DFT results

According to HSE06 on r2SCAN geometries, a Zn atom (neighbours O at 1.92, 1.97, 2.01 and 2.12 Å; nearest metal Ga at 2.80 Å; 1.83 Å from the defect) at an O vacancy (charge +1; the missing O was bonded to 1 In, 1 Ga and 1 Zn; nearest metals Ga at 1.6 Å, Zn at 1.8 Å, In at 2.0 Å, Zn at 3.4 Å and In at 3.4 Å) in amorphous InGaZnO4 quenched at 3 K/ps (remark: not checked against measurements; a learned potential made the glass; the isotropic part lacks core polarization; this form is never the stable one in HSE06) has an A_iso(⁶⁷Zn) of 27.4 MHz, a smallest-magnitude principal component of the zinc-67 hyperfine interaction of 25.0 MHz, an intermediate-magnitude principal value of the ⁶⁷Zn hyperfine tensor of 26.3 MHz and a ⁶⁷Zn HFC tensor principal value of greatest magnitude of 30.7 MHz.